Y2Al3Si (space group Pmm2)
functional: DFT (r2SCAN)
formation energy from the elements: -0.58 eV per atom

SrPd5Au7 (space group Imm2)
functional: DFT (r2SCAN)
formation energy from the elements: -0.27 eV per atom

Ga4Al5 (space group Cmmm)
functional: DFT (r2SCAN)
formation energy from the elements: 0.07 eV per atom

KNa2CrO4 (space group I222)
functional: r2SCAN+U
formation energy from the elements: -1.98 eV per atom

Ag2InTeSe4 (space group I-4m2)
functional: DFT (r2SCAN)
formation energy from the elements: -0.24 eV per atom

ZrFe10Si2 (space group Immm)
functional: DFT (r2SCAN)
formation energy from the elements: -0.21 eV per atom

Fr2NaAmBr6 (space group Fm-3m)
functional: r2SCAN+rVV10
formation energy from the elements: -1.95 eV per atom

Rb2AlBr5 (space group I4mm)
functional: r2SCAN+rVV10
formation energy from the elements: -1.65 eV per atom

Ti4Rh3Pd (space group Pmma)
functional: DFT (r2SCAN)
formation energy from the elements: -0.71 eV per atom

Ca2CoSn2 (space group C2/m)
functional: DFT (r2SCAN)
formation energy from the elements: -0.47 eV per atom

PdAl2 (space group Pnma)
functional: DFT (r2SCAN)
formation energy from the elements: -0.62 eV per atom

Y6Sn2SbTe3 (space group C2/m)
functional: r2SCAN+rVV10
formation energy from the elements: -1.39 eV per atom

YPtSn (space group P-62m)
functional: DFT (r2SCAN)
formation energy from the elements: -1.18 eV per atom

CaPd5Sb3 (space group Cmcm)
functional: DFT (r2SCAN)
formation energy from the elements: -0.59 eV per atom

Ti2MoZn (space group Fm-3m)
functional: DFT (r2SCAN)
formation energy from the elements: -0.18 eV per atom

Ca6Mg2Ir (space group Fm-3m)
functional: DFT (r2SCAN)
formation energy from the elements: -0.12 eV per atom

La2Rh4GeP3 (space group P-4m2)
functional: DFT (r2SCAN)
formation energy from the elements: -1.14 eV per atom

CsEr3Se5 (space group Pnma)
functional: r2SCAN+rVV10
formation energy from the elements: -2.15 eV per atom

NaMnO4 (space group P21/c)
functional: DFT (r2SCAN)
formation energy from the elements: -1.48 eV per atom

ScInSn2Cl8 (space group P-1)
functional: r2SCAN+rVV10
formation energy from the elements: -1.58 eV per atom

YNi2Sn (space group Pmma)
functional: DFT (r2SCAN)
formation energy from the elements: -0.50 eV per atom

SrMg4In15 (space group P4/mmm)
functional: DFT (r2SCAN)
formation energy from the elements: -0.13 eV per atom

Rb3Cu2MgCl9 (space group P-3m1)
functional: DFT (r2SCAN)
formation energy from the elements: -1.63 eV per atom

FrYbCoSe3 (space group Cmcm)
functional: r2SCAN+rVV10
formation energy from the elements: -1.32 eV per atom